Simulation summary

crystal & case & theory & calculated minimum vertical band gap [eV] \\
\hline
ZrSSe & 2D form, ε$_{biax}$ = +0.5% in plane & GGA-PBEsol & 1.197 \\